Computed values

r2SCAN gives the (10-10) surface of RhPdO2 (space group R-3m) (3.5 Å film) an E_surf of 1.47 J m-2.
vdW-DF3-opt2 gives the (100) face of Sr2Zn3As2O2 (space group I4/mmm) (8.1 Å thick film) (remark: doubtful: it includes the strain energy of another functional's geometry) an E_surf of 0.99 J m-2.
HISS gives TiFeCoGa (space group F-43m) a calculated minimum vertical band gap of 1.502 eV.
PBEsol gives Ti3WO8 (space group P2) a volume per atom of 10.5 Å^3/atom.
r2SCAN predicts that the (11-20) face of TiAuAl (space group P6_3/mmc) (6.6 Å thick film) has a mean nearest-neighbour distance of 2.681 Å, a slab thickness between the outermost nuclei of 4.736 Å and a shortest interatomic contact of 2.552 Å.
HSE06 gives a substitutional Ba impurity at the Cs site (Ba_Cs) in Cs2Sb2Al2O7 (space group P-3m1) (sublattice concentration 1/6) (remark: doubtful: the k-mesh, or the interpolation on it, may be too coarse) a net μ_spin per cell of 0.000 μB and a highest spin magnetic moment among all atomic sites of 0.000 μB.
DD-RSH-CAM+SOC predicts that Pb substituting for Zn in chalcopyrite ZnSiAs2 (space group I-42d) (1 in 10) has a calculated maximum gap around the Fermi energy of 0.772 eV and a calculated occupied-unoccupied gap of 0.692 eV. Experiment gives undoped ZnSiAs2 (I-42d) a band gap of 1.74 eV.
PBEsol+U predicts that a substitutional Cr impurity at the Si site (Cr_Si) in CaIrO3-type magnesium metasilicate (dopant: Cr, 25%) has a calculated occupied-unoccupied gap of 1.031 eV.
PBEsol predicts that the (110) face of MgRuRhSi (space group F-43m) (12.6 Å thick film) has a workfunction of 4.40 eV.
optB88-vdW gives the (11-20) surface of BaGeAs (space group P-6m2) (13.7 Å film) (remark: doubtful: it includes the strain energy of another functional's geometry) an E_surf of 0.38 J m-2.
HSE06 gives the (100) face of Rb2CdSnTe4 (space group I-42m) (8.8 Å thick film) a mean nearest-neighbour distance of 3.013 Å, a slab thickness between the outermost nuclei of 7.619 Å and a shortest interatomic contact of 2.753 Å.
HSE06 predicts that a film, in (001) orientation, of CoRh2Te4 (approximately 12 Å thick, indexed in the ordered unit cell, with S on the outermost Te sites) has a calculated E_gap of 0.00 eV.
PBEsol predicts that BeHg4Te5 (space group Cm) has a R at 589 nm of 38.43 %, a real refractive index (589 nm) of 3.338, an extinction coefficient at 589 nm of 1.693, a real refractive index (193 nm) of 1.153 and an extinction coefficient at 193 nm of 2.186.
B3LYP predicts that a substitutional Se impurity at the I site (Se_I) (site 1 of 2) in CuFeBr2I2 (space group P1) (sublattice concentration 1/8) has a calculated maximum gap around the Fermi energy of 1.621 eV, a calculated occupied-unoccupied gap of 1.621 eV, a net μ_spin per cell of 1 μB and a highest spin magnetic moment among all atomic sites of 3.822 μB.
r²SCAN+rVV10 gives the (100) surface of MgNiP (space group P4/nmm) (11.3 Å film) a calculated E_gap of 0.00 eV.
HSE06 predicts that a neutral Sc interstitial in Sc2Sn3Bi (space group I41/amd) (24-atom cell, from the pure elements) (remark: doubtful: it includes the strain energy of another functional's geometry) has a defect formation enthalpy ΔH_f of 1.83 eV.
r2SCAN gives Pt6Cu5As (space group Immm) a length of lattice vector a of 3.986 Å, a lattice constant b of 7.005 Å and a c-axis lattice parameter of 11.82 Å.
r2SCAN gives a 2D sheet of Zr2TaS6 (space group C2/m) (2 ML) (remark: doubtful) a workfunction of 5.33 eV.
PBEsol gives the (11-20) face of CoNi3 (space group P-6m2) (6.1 Å thick film) a density of states N(E) averaged over approximately E_F ± 0.2 eV of 1.536 states/eV per atom, a spin polarization around the Fermi energy of -75.61 % and a highest spin magnetic moment among all atomic sites of 1.957 μB.
r2SCAN gives the (100) surface of AgCuAl (space group P21/m) (8.2 Å film) an E_surf of 1.20 J m-2.
rev-vdW-DF2 gives a (001) film of Cr2Rh5 (about 10 Å thick ({11-23} on the underlying hexagonal axes)) a calculated E_gap of 0.00 eV.
DD-RSH-CAM gives TiSi5C6 (space group R3) a calculated maximum gap around the Fermi energy of 2.942 eV and a calculated occupied-unoccupied gap of 2.942 eV.
PBEsol predicts that the (001) face of Ca8Y (space group I4/mmm) (8.2 Å thick film) has a workfunction of 2.69 eV.
HSE03 predicts that the (100) surface of SrRuRhP2 (space group I-4m2) (5.9 Å film) has a workfunction of 4.09 eV.
r2SCAN predicts that the (11-20) face of LaRuCo2 (space group R3m) (4.1 Å thick film) has a workfunction of 3.74 eV.
PBEsol predicts that AlGaPSb (space group Pm) has a volume per atom of 24.2 Å^3/atom.
PBEsol predicts that a substitutional Nb impurity at the Sn site (Nb_Sn) in K2NiF4-type barium orthostannate (sublattice concentration 1/5) has a calculated maximum gap around the Fermi energy of 2.892 eV and a calculated occupied-unoccupied gap of 0.000 eV.
r2SCAN gives the (10-11) face of Pt2Au3 (space group R-3m) (9.8 Å thick film) a density of states N(E) averaged over approximately E_F ± 0.2 eV of 0.625 states/eV per atom.
PBEsol gives the (10-11) face of AgCu8 (space group R-3) (3.8 Å thick film) a calculated E_gap of 0.00 eV.
r2SCAN gives the (100) face of Pd2Ni2Zn3 (space group R-3m) (10.0 Å thick film) (remark: doubtful: it includes the strain energy of another functional's geometry) an E_surf of 1.93 J m-2.
HSE06 gives KMnF3 (space group I4/mcm) (remark: not the ground state) a calculated E_gap of 3.90 eV.
PBEsol+DMFT gives a substitutional Pt impurity at the Ga site (Pt_Ga) in MnGa4 (space group Im-3m) (sublattice concentration 1/32) a largest local d moment surviving at long times in the paramagnet of 0.533 μB and a largest equal-time local magnetic moment of any d shell of 1.996 μB.